Calculated properties

| Formula | System | Functional | Remark | Result |
|---|---|---|---|---|
| bare Nb(110) facet | reaction SiH2Cl2 → SiH2Cl* + Cl* (dissociative adsorption), 1.23 nm² supercell | RPBE//r2SCAN+rVV10 | not checked against measurements; other bonds change too | reaction energy from separated reactants to product -3.93 eV |
| the reaction CH3CH* → CH3C* + H* on Rh(100) | - | RPBE//rev-vdW-DF2 | not checked against measurements | reaction energy relative to isolated adsorbed species, without coadsorbate interactions -0.74 eV |
| reaction MoO2(acac)2* → MoO(acac)2* + O* on Mo(111) | acac: acetylacetonate | optB88-vdW//rev-vdW-DF2 | this method puts whole depositions too far uphill | reaction energy relative to isolated adsorbed species, without coadsorbate interactions -0.79 eV |
| PF2O* dissociation to PFO* + F* at the (111) surface of platinum | - | rev-vdW-DF2 | not checked against measurements | reaction energy relative to isolated adsorbed species, without coadsorbate interactions 1.04 eV |
| the reaction Al(dmap)Cl2* → AlCl2* + dmap* on Al-terminated NiAl(100) | dmap: 1-dimethylamino-2-propoxide | optB88-vdW//rev-vdW-DF2 | this method puts whole depositions too far uphill | reaction energy relative to isolated adsorbed species, without coadsorbate interactions 0.23 eV |
| the reaction SiH3OCH3* → SiH2OCH3* + H* on Si-terminated HfSi(210) (axes b < c < a) | - | optB88-vdW//rev-vdW-DF2 | not checked against measurements | reaction energy relative to isolated adsorbed species, without coadsorbate interactions -0.02 eV |
| elementary step H2O* → OH* + H* on the Ir(111) surface precovered by 2.5 Me-amd nm⁻² | 1.61 nm² cell, Me-amd: N,N'-dimethylacetamidinate | optB88-vdW//rev-vdW-DF2 | not checked against measurements | reaction energy relative to isolated adsorbed species, without coadsorbate interactions 0.27 eV |
| H-free amorphous silicon oxycarbide with 9 at.% C (Si42C10O64 model) | reaction Si-C + HBr → Si-Br + H-C of one molecule with one Si-C bond, local geometry of one 1.88 Å bond selected for an energetically low transition state: target Si linked to 2 O and 2 C, outgoing C to 4 Si with back bonds at 87°, 109° and 139° to the reacting bond | rev-vdW-DF2 on r2SCAN+rVV10 geometries | the same calculation in r2SCAN+rVV10 missed its lab check on reaction energies; the glass is a bond-switching model | E(product) − E(empty glass) − E(free molecule) 0.95 eV |
| β-Si3N4(0001) slab capped with 6.0 NH2/nm² and 6.0 NH/nm² | etch step (*N)2(*NH)Si(OH) + HCl(g) → (*N)2(*NH)SiCl + H2O(g) (HCl replacing OH), cell area 1.50 nm² | HSE06-D3(BJ)//r2SCAN+rVV10 with a CCSD(T) cluster correction | not checked against measurements | ΣE(isolated products) − ΣE(isolated reactants) 0.31 eV; reaction energy ΔE_r (free reactants to adsorbed products, desorption excluded) -0.10 eV; desorption energy of the gas-phase product 0.41 eV |
| the reaction Si3H8* → SiH3SiH2* + SiH3* on Si-terminated IrSi(011) (axes b < a < c) precovered with 8.9 Cl per nm² | 1.57 nm² cell | r2SCAN+rVV10//rev-vdW-DF2 | not checked against measurements | reaction energy relative to isolated adsorbed species, without coadsorbate interactions -2.72 eV |
| the reaction SiBr3* → SiBr2* + Br* on Mo/Si-terminated tetragonal MoSi2(110) | - | rev-vdW-DF2 | not checked against measurements | reaction energy relative to isolated adsorbed species, without coadsorbate interactions -0.41 eV |
| Si(100) 2×1 with both atoms of every dimer bearing one F | etch step (*Si)2(*SiF)SiF + F(g) → (*Si)(*SiF)SiF2 + *Si• (F• breaking the Si-Si back bond), 1.18 nm² supercell | rev-vdW-DF2//r2SCAN+rVV10 | not checked against measurements; the path was followed in a higher electronic state | reaction energy relative to the separated reactants -3.83 eV |